compound & space group & method & result \\
\hline
Nb$_{6}$Mo$_{3}$Rh & P2$_{1}$/m & r²SCAN & Nb–Mo nearest-neighbor distance 2.74 Å; shortest Nb–Nb distance 2.77 Å; Nb–Rh nearest-neighbor distance 2.77 Å \\
TiTa2Ir3 & Cmmm & r²SCAN & interband imaginary permittivity ε″ at 3 eV 28; interband imaginary permittivity ε″ at 5 eV 15 \\
URh6In & P4/mmm & r²SCAN & ε′(633 nm) -1.7; ε″(633 nm) 32 \\
CaMgSn$_{2}$Se$_{4}$ & P2/m & r2SCAN+rVV10 & volume 25.4 Å3/atom \\
Pd$_{8}$GaSb$_{2}$ & C2/m & r²SCAN & energy width ΔE of the hyperbolic window 0.00 eV; average interband contribution to Im(ε) in the 800–2500 nm range 35 \\
ZrNbAu & P4/nmm & r²SCAN & N(E$_{F}$) including spin-orbit coupling 0.80 per eV per atom \\
Cs$_{2}$RbMnCl$_{6}$ & I4/mmm & r2SCAN+U+rVV10 & magnetization 0.15 T \\
KOs(PO$_{4}$)$_{2}$ & R-3 & r²SCAN & Curie-Weiss temperature θ$_{CW}$ -123 K \\
Y$_{8}$SiAs$_{3}$Te$_{4}$ & R-3m & r2SCAN+rVV10 & interband imaginary permittivity ε″ at 0.5 eV 0.89; interband imaginary permittivity ε″ at 0.75 eV 0.81; interband imaginary permittivity ε″ at 1 eV 0.75; interband imaginary permittivity ε″ at 1.25 eV 3.4; interband imaginary permittivity ε″ at 1.5 eV 3.8; interband imaginary permittivity ε″ at 2 eV 6.6 \\
AgBiVO$_{5}$ & C2/c & r²SCAN & silver 4d density of states at the Fermi energy per eV per silver atom 0.036; bismuth 6s density of states at the Fermi energy per eV per bismuth atom 0.094; bismuth 6p density of states at the Fermi energy per eV per bismuth atom 0.016; vanadium 3d density of states at the Fermi energy per eV per vanadium atom 0.046; oxygen 2p density of states at the Fermi energy per eV per oxygen atom 0.044 \\
NbRh3Sn2 & Imma & r²SCAN & average interband contribution to Im(ε) in the 800–2500 nm range 42 \\
BaPd(PO$_{4}$)$_{2}$ & C2/m & r²SCAN & electron m* (∥ b) 0.87 m₀; conduction-band effective mass at 2° from [10−1] 3.0 m₀; conduction-band effective mass at 3° from [101] 17 m₀ \\